First-principles data

- intermetallic VCrPd₄ in P4/mmm, No. 123: DFT (r2SCAN) occupied V 3d band center relative to the Fermi level -1.63 eV, occupied Cr 3d band center relative to the Fermi level -2.02 eV, occupied Pd 4d band center relative to the Fermi level -3.13 eV
- B₂O₅Th in C2/c, No. 15, p-type transport: HSE06 + spin-orbit coupling (PF/τ)_max (600 K) 50 ×10¹⁰ W/(m K² s), (PF/τ)_max (900 K) 61 ×10¹⁰ W/(m K² s)
- Ta5Nb3 in P4/mmm: DFT (r2SCAN) hyperbolic spectral bandwidth Δ(ħω) 0.00 eV
- ZrSnPo in P4/nmm: r²SCAN+rVV10 energy of the lowest plasmon mode 16.28 eV, hyperbolic spectral bandwidth Δ(ħω) 0.35 eV